Q: What does HSE06 give for Al2SSe2 (Imm2)?
A: The theoretical band gap is 3.29 eV.

Task: estimate the HSE06 result for the (110) surface of ordered Hf0.5Ti0.5Se2 (Imma) (7.7 Å thick).
Answer: theoretical E_g (direct) 0.826 eV

Task: estimate the r2SCAN result for a neutral Y-on-Al antisite in YPd2Al (P63/mmc) (32-atom cell, from the pure elements).
Answer: E_f 0.95 eV

Q: What does rVV10 give for neutral Ga on the Te site (site 1 of 4) in ordered In0.25Ga0.75Te0.5Se0.5 (P3m1) (48-atom supercell, elemental reference states)?
A: The E_f is 1.88 eV.

Q: What does r2SCAN give for a neutral Cr self-interstitial in LiSrCrF6 (P312) (27-atom supercell, elemental reference states)?
A: The E_f is 2.27 eV.

Task: estimate the PBEsol result for Mn3Cr5Fe3Si5 (R3m) (remark: doubtful).
Answer: mixing energy relative to Mn3Fe8Si5 and Mn3Cr8Si5 in the Pm-3m structure -17.21 meV atom⁻¹, ν_VRH 0.339, polycrystalline longitudinal elastic wave velocity v_l 6.586 km/s, polycrystalline transverse sound velocity 3.248 km/s and Θ_D (elastic) 487.5 K

Q: What does PBEsol give for the (010) surface of Cu2HgSiSSe3 (Cm) (4.0 Å film)?
A: The VBM depth below vacuum is 5.55 eV.

Q: What does r2SCAN give for Mg at the In position (next to 12 In) in YIn7 (Fm-3m) (substitution level 1/28)?
A: The density of electronic states g(E) within roughly 0.4 eV on either side of the Fermi level is 0.456 states/eV per atom.